Calculated properties

[r²SCAN] ScTa2N3 (P63/mmc): density = 11.59 g/cm³, energy above competing phases = 11 meV/atom, cohesive energy = 7.40 eV/atom, states at Fermi level = 0.02 per eV per atom
[r²SCAN] TiAgIn (F-43m): volume = 20.8 Å³ per atom
[r²SCAN] Ba2La2Nd2Mg3HfTa2O18 (P21/c): volume = 13.0 Å³ per atom
[PBEsol] Tm2B5C (Pmc21): energy of formation = -0.55 eV per atom
[r²SCAN] In2N (P-3m1): density = 6.76 g/cm³, energy above competing phases = 184 meV/atom, cohesive energy = 3.08 eV/atom, states at Fermi level = 0.21 per eV per atom
[HSE06] Pb15TiO17 (Pmm2): calculated band gap with spin-orbit coupling = 1.88 eV
[SCAN] Ba2LaGaTeSe4 (Ima2): volume = 30.7 Å³ per atom
[r²SCAN] Mg2CdTe3 (P42/mmc): density = 3.53 g/cm³, energy above competing phases = 117 meV/atom, cohesive energy = 2.66 eV/atom
[r²SCAN] Ge2N3H (P63/m): energy of formation = -0.16 eV per atom
[HSE06] BaPdP2O7 (C2/m): calculated band gap = 3.58 eV
[G0W0@r2SCAN (with r2SCAN's spin-orbit coupling added)] HfTiO2S2 (P21): calculated least direct gap by G0W0 with spin-orbit coupling = 2.86 eV, calculated excess of the least direct gap over the band gap by G0W0 with spin-orbit coupling = 0.17 eV
[r2SCAN+rVV10] Ag2SiTe3 (Cc): volume = 28.2 Å³ per atom
[r²SCAN] LiBe2AlS4 (Pc): density = 2.23 g/cm³, energy above competing phases = 38 meV/atom, cohesive energy = 4.38 eV/atom
[r2SCANh] GaGeSi3As (P212121): energy of formation = -0.06 eV per atom
[r2SCAN+rVV10 with independent particles and HSE06's gap] InMoTe2Br (Pca21): spread of the onset of absorption between polarisations = 0.42 eV, electronic permittivity by independent particles = 11.01, limiting solar efficiency of a film 500 nm thick = 31.4 %, absorption coefficient at 589 nm = 18.27 per μm
[r²SCAN] SrTaN2 (R-3m): width of the hyperbolic range of photon energy = 0.13 eV, chroma C* = 15, lightness L* = 55, redness a* = 14, yellowness b* = -6, least plasma energy over polarisations = 4.17 eV
[r2SCAN+rVV10] SiSF8 (P1): volume = 13.5 Å³ per atom
[r2SCAN+DMFT at 600 K with no U on the anions] La7Mo7O30 (R-3): photon energy at which an insulator's absorption reaches 5 per μm by DMFT = 1.3 eV, solar absorptance of a 200 nm film by DMFT = 29 %, absorption coefficient at 633 nm by DMFT = 0.9 per μm, reflectance at 633 nm by DMFT = 16 %
[r2SCAN with the gap of G0W0@r2SCAN, with independent particles] KTaN2 (I-42d), gap: G0W0, wavelength: 248, period: 100, width: 30, height: 150: film's refractive index n at 248 nm = 2.70, film's extinction coefficient k at 248 nm = 1.62
[r²SCAN] Pt2B (P63/mmc): density = 17.36 g/cm³, energy above competing phases = 91 meV/atom, cohesive energy = 6.04 eV/atom, states at Fermi level = 0.60 per eV per atom
[anisotropic Eliashberg theory in r2SCAN] SmAgBi2 (P4/nmm): superconducting temperature by anisotropic Eliashberg theory in r2SCAN = 0.2 K
[r2SCAN+U] FeF3 (Fd-3m): calculated least direct gap = 3.60 eV
[HSE06] cubic perovskite CsMgF3: calculated band gap = 9.01 eV
[a learned potential] Hf3Ti2SnB8 (P-6m2), pair: Hf Ti: cost of the cheapest exchange of two atoms by a learned potential, in cells that it relaxed and DFT didn't = 0.14 eV, height of the lowest other order in the smallest cells, or in any if it lies clearly below the crystal, by a learned potential, in cells that it relaxed and DFT didn't = -12 meV per atom